* SrCdO2 in No. 166: r2SCAN (remark: doubtful) average κL at 300 K 5.703 W/(m·K), in-plane (⊥ c) lattice thermal conductivity at 300 K 6.056 W/(m·K), κph ∥ c at 300 K 4.996 W/(m·K), mean phonon thermal conductivity κph at 300 K, excluding phonon-isotope scattering 5.755 W/(m·K)
* HfSnO4 in P-421m, 2 + 2 superlattice: r2SCAN average κL at 300 K 23.20 W/(m·K), in-plane (⊥ c) lattice thermal conductivity at 300 K 20.89 W/(m·K), κph ∥ c at 300 K 27.81 W/(m·K), mean phonon thermal conductivity κph at 300 K, excluding phonon-isotope scattering 23.57 W/(m·K)
* gallium(III) oxide (Ga2O3) in No. 160: PET-OMAD-S (machine-learned potential) average κL at 300 K 6.826 W/(m·K), in-plane (⊥ c) lattice thermal conductivity at 300 K 6.781 W/(m·K), κph ∥ c at 300 K 6.915 W/(m·K), mean phonon thermal conductivity κph at 300 K, excluding phonon-isotope scattering 6.859 W/(m·K); vs experiment: Ga2O3 (β, C2/m): thermal conductivity = 0.2 W/(cm K), thermal conductivity = 21 W/(m K)
* Sr2PbSe3 in P-3m1: PET-OMat-S (machine-learned potential) average κL at 300 K 1.443 W/(m·K), in-plane (⊥ c) lattice thermal conductivity at 300 K 1.507 W/(m·K), κph ∥ c at 300 K 1.315 W/(m·K), mean phonon thermal conductivity κph at 300 K, excluding phonon-isotope scattering 1.452 W/(m·K)